Computed values

| Formula | Symmetry | System | Method | Highest power factor over relaxation time (300 K) [×10¹⁰ W/(m K² s)] | Highest power factor over relaxation time (600 K) [×10¹⁰ W/(m K² s)] | Highest power factor over relaxation time (900 K) [×10¹⁰ W/(m K² s)] |
|---|---|---|---|---|---|---|
| CaAlSiO$_4$F | C2/c, monoclinic | conduction-band electrons | HSE06 with spin–orbit coupling | 2.9 | 8.0 | 14 |
| SrZrGeO$_5$ | C2/c, monoclinic | free holes | HSE06 with spin–orbit coupling | 30 | 39 | 39 |